First-principles data

SevenNet-l3i5 (machine-learned potential) predicts that monoclinic AlWMo<sub>4</sub> [No. 12] (biaxially strained by +1% in the (001) plane) has a volume per atom of 15.9 Å³/atom.
DFT (r2SCAN) gives orthorhombic Co<sub>5</sub>NiMoTi [No. 25] (remark: doubtful) a magnetic moment of 0.64 μB/atom.
DFT (LDA) gives cubic RhPbRbF<sub>6</sub> [No. 216] a volume per atom of 13.6 Å³/atom.
DFT (PBEsol) gives tetragonal AuFe<sub>2</sub>CrN [No. 123] a ΔE<sub>f</sub> of -0.16 eV/atom.
DFT (r2SCAN) predicts that rhombohedral Hg<sub>2</sub>SnMg<sub>2</sub>Se<sub>5</sub> [No. 160] has a mass density of 6.908 g/cm^3, a mean NN distance of 2.804 Å, a unit cell dimension a of 4.018 Å, a unit-cell edge length c of 49.68 Å and an average of the 6 shortest interatomic distances from the Se site of 2.852 Å.
hybrid DFT (HSE06) gives monoclinic TiCaGe<sub>2</sub>O<sub>7</sub> [No. 5] (biaxially strained by -0.5% in the (001) plane) a unit cell dimension a of 6.830 Å, a unit cell dimension b of 8.421 Å, a unit-cell edge length c of 4.798 Å, a mass density of 4.226 g/cm^3, a mean NN distance of 1.800 Å and a shortest O nearest-neighbour distance of 1.719 Å.
LMBJ gives double perovskite Ba2MoNiO6 [Fm-3m] (remark: not the ground state) a magnetic moment of 0.20 μB/atom.
DFT (r2SCAN) gives tetragonal ScLaCd<sub>6</sub> [No. 123] a density of states N(E) averaged over approximately E<sub>F</sub> ± 0.2 eV of 0.373 states/eV per atom.